r2SCAN run on Ge (Fd-3m), ordered alloy with As substituting for 1 of 16 Ge atoms, cell formula Ge15As, SG F-43m, charge 0, shear plane (111), shear direction [11-2], other σij = 0 finished: strain energy (at 1.4% shear strain) = 0.4 meV/atom, strain energy (at 3.5% shear strain) = 2.3 meV/atom, strain energy (at 7% shear strain) = 8.8 meV/atom, strain energy (at 10.5% shear strain) = 19.2 meV/atom, strain energy (at 14% shear strain) = 33.6 meV/atom, strain energy (at 17.5% shear strain) = 52.0 meV/atom
r2SCAN run on ScN (Fm-3m), in shear on (110) along [1-10], other stresses relaxed (remark: past the first instability in r2SCAN) finished: strain energy (at 7% shear strain) = 25.8 meV/atom, strain energy (at 10.5% shear strain) = 56.2 meV/atom, strain energy (at 14% shear strain) = 96.0 meV/atom, strain energy (at 17.5% shear strain) = 142.7 meV/atom, strain energy (at 21% shear strain) = 194.1 meV/atom, strain energy (at 24.5% shear strain) = 248.3 meV/atom
r²SCAN+rVV10 run on SnS2 (P-3m1), 1T phase, slip plane (0001), shear direction [2-1-10], remaining stresses relaxed to zero (remark: the indices depend on the axes' setting, which may be turned 180° about c from the usual one) finished: strain energy (at 8.8% shear strain) = 3.8 meV/atom, strain energy (at 10.5% shear strain) = 4.8 meV/atom
r2SCAN run on AlN (F-43m), under (111)[-1-12] shear, all other stress components relaxed (remark: past the first instability in r2SCAN) finished: strain energy (at 42% shear strain) = 662.3 meV/atom
r2SCAN run on AlP (F-43m), under uniaxial tension along [111], all other stress components relaxed finished: strain energy (at 1% tensile strain) = 1.1 meV/atom, strain energy (at 2.5% tensile strain) = 6.5 meV/atom, strain energy (at 5% tensile strain) = 25.2 meV/atom, strain energy (at 7.5% tensile strain) = 55.2 meV/atom, strain energy (at 10% tensile strain) = 95.1 meV/atom, strain energy (at 12.5% tensile strain) = 142.9 meV/atom
r2SCAN run on NiAl (Pm-3m), under uniaxial tension along [210], all other stress components relaxed (remark: past the first instability in r2SCAN) finished: strain energy (at 30% tensile strain) = 249.0 meV/atom, strain energy (at 32.5% tensile strain) = 285.7 meV/atom, strain energy (at 35% tensile strain) = 323.8 meV/atom, strain energy (at 37.5% tensile strain) = 362.5 meV/atom, strain energy (at 40% tensile strain) = 401.3 meV/atom, strain energy (at 42.5% tensile strain) = 439.8 meV/atom
r2SCAN run on ZrN (Fm-3m), in compression along [110], other stresses relaxed (remark: past the first instability in r2SCAN) finished: strain energy (at 30% compressive strain) = 1981.9 meV/atom
r2SCAN run on GeTe (R3m), polar rhombohedral structure, uniaxial tension along [2-1-10], other stresses relaxed (remark: past the first instability in r2SCAN) finished: strain energy (at 5% tensile strain) = 14.1 meV/atom, strain energy (at 7.5% tensile strain) = 30.8 meV/atom, strain energy (at 10% tensile strain) = 52.8 meV/atom, strain energy (at 12.5% tensile strain) = 79.2 meV/atom, strain energy (at 15% tensile strain) = 108.5 meV/atom, strain energy (at 17.5% tensile strain) = 139.6 meV/atom
r2SCAN run on InP (F-43m), ordered alloy with Sb substituting for 1 of 8 P atoms, charge-neutral In8P7Sb cell with F-43m symmetry, under [111] uniaxial tensile stress, remaining stresses zero finished: strain energy (at 15% tensile strain) = 163.9 meV/atom, strain energy (at 17.5% tensile strain) = 208.7 meV/atom, strain energy (at 20% tensile strain) = 246.8 meV/atom
r2SCAN run on V2AlC (P63/mmc), MAX phase, [10-10] uniaxial tension, transverse stresses relaxed finished: strain energy (at 1% tensile strain) = 1.1 meV/atom, strain energy (at 2.5% tensile strain) = 6.9 meV/atom, strain energy (at 5% tensile strain) = 26.4 meV/atom, strain energy (at 7.5% tensile strain) = 56.4 meV/atom, strain energy (at 10% tensile strain) = 94.6 meV/atom, strain energy (at 12.5% tensile strain) = 138.5 meV/atom
r2SCAN run on V (Im-3m), under uniaxial tension along [111], all other stress components relaxed (remark: past the first instability in r2SCAN) finished: strain energy (at 42.5% tensile strain) = 578.4 meV/atom
r2SCAN run on Al3Sc (Pm-3m), ordered fcc (L1_2), tensile axis ∥ [211], σij = 0 except for the axial component finished: strain energy (at 15% tensile strain) = 140.2 meV/atom
r2SCAN run on RuSi (Pm-3m), under equibiaxial tensile strain in the (111) plane, relaxed along the normal (remark: past the first instability in r2SCAN) finished: strain energy (at 18% biaxial strain) = 678.0 meV/atom, strain energy (at 20% biaxial strain) = 800.1 meV/atom, strain energy (at 22% biaxial strain) = 924.2 meV/atom, strain energy (at 24% biaxial strain) = 1049.0 meV/atom, strain energy (at 26% biaxial strain) = 1173.5 meV/atom
r2SCAN run on CdSe (F-43m), under uniaxial tension along [100], all other stress components relaxed (remark: past the first instability in r2SCAN) finished: strain energy (at 27.5% tensile strain) = 230.2 meV/atom, strain energy (at 30% tensile strain) = 277.3 meV/atom, strain energy (at 32.5% tensile strain) = 328.4 meV/atom, strain energy (at 35% tensile strain) = 383.3 meV/atom, strain energy (at 37.5% tensile strain) = 441.4 meV/atom, strain energy (at 40% tensile strain) = 502.2 meV/atom
PBEsol run on Ni (Fm-3m), under (110)[001] shear, all other stress components relaxed finished: strain energy (at 1.4% shear strain) = 1.0 meV/atom, strain energy (at 3.5% shear strain) = 6.0 meV/atom, strain energy (at 7% shear strain) = 23.7 meV/atom, strain energy (at 10.5% shear strain) = 52.4 meV/atom, strain energy (at 14% shear strain) = 91.3 meV/atom
r2SCAN run on NiSi2 (Fm-3m), fluorite lattice, pulled along [100], free to deform laterally and in shear finished: strain energy (at 15% tensile strain) = 81.2 meV/atom, strain energy (at 17.5% tensile strain) = 108.6 meV/atom, strain energy (at 20% tensile strain) = 139.1 meV/atom, strain energy (at 22.5% tensile strain) = 172.6 meV/atom, strain energy (at 25% tensile strain) = 208.5 meV/atom, strain energy (at 27.5% tensile strain) = 246.3 meV/atom
r2SCAN run on InAs (F-43m), under (111)[1-10] shear, all other stress components relaxed finished: strain energy (at 1.4% shear strain) = 0.4 meV/atom, strain energy (at 3.5% shear strain) = 2.4 meV/atom, strain energy (at 7% shear strain) = 9.7 meV/atom, strain energy (at 10.5% shear strain) = 21.6 meV/atom, strain energy (at 14% shear strain) = 37.8 meV/atom, strain energy (at 17.5% shear strain) = 57.6 meV/atom
r2SCAN run on CuPd (Pm-3m), under uniaxial tension along [100], all other stress components relaxed (remark: past the first instability in r2SCAN) finished: strain energy (at 3.1% tensile strain) = 1.9 meV/atom, strain energy (at 3.8% tensile strain) = 2.6 meV/atom, strain energy (at 4.4% tensile strain) = 3.4 meV/atom, strain energy (at 5% tensile strain) = 4.2 meV/atom, strain energy (at 5.6% tensile strain) = 5.1 meV/atom, strain energy (at 6.2% tensile strain) = 5.9 meV/atom